Computed values

With PySCF (B3LYP, small basis), we obtain for B(SMe)3, 120 °C a reaction energy on oxide of -0.50 eV and a log10 of the selectivity for oxide of 0.06.
Calculations on BEt2Cl, 150 °C with our DFT code (PBE-D3) yield a reaction energy on oxide of -0.35 eV, a log10 of the selectivity for oxide of -3.75, a log10 of the exposure that coats the hole, in Pa·s of 1.35 and a log10 of the slower surface's coated share of -2.50.
Calculations on BEtCl2, 150 °C with our DFT code (PBE-D3) yield a reaction energy on oxide of -0.50 eV, a log10 of the selectivity for oxide of -2.80, a log10 of the exposure that coats the hole, in Pa·s of 1.52 and a log10 of the slower surface's coated share of -1.95.
With our DFT code (PBE-D3), we obtain for the Me2N–GeMe3 precursor at a temperature of 320 °C a reaction energy on oxide of -0.55 eV, a log10 of the selectivity for oxide of 6.33 and a log10 of the slower surface's coated share of -5.84.
Calculations on dimethylchloroborane at a temperature of 150 °C with our DFT code (PBE-D3) yield a reaction energy on oxide of -0.37 eV, a log10 of the selectivity for oxide of -3.22, a log10 of the exposure that coats the hole, in Pa·s of 1.46 and a log10 of the slower surface's coated share of -2.39.
With PySCF (B3LYP, small basis), we obtain for the compound BF(N₁CC₁)₂ at 400 degrees C a reaction energy on oxide of -0.35 eV, a log10 of the selectivity for oxide of 1.59, a log10 of the exposure that coats the hole, in Pa·s of 5.91 and a log10 of the slower surface's coated share of -1.12.
With our DFT code (PBE-D3), we obtain for GeF(OEt)3, 200 °C a reaction energy on oxide of -0.12 eV, a log10 of the selectivity for oxide of 0.61, a log10 of the exposure that coats the hole, in Pa·s of 4.47 and a log10 of the slower surface's coated share of -0.28.
With B3LYP-D3(BJ), we obtain for BMe(CF3)(SMe), 300 °C a reaction energy on oxide of -0.54 eV.
With B3LYP-D3(BJ), we obtain for B(SCC(F)(F)F)3 at 350 °C a reaction energy on oxide of -0.68 eV.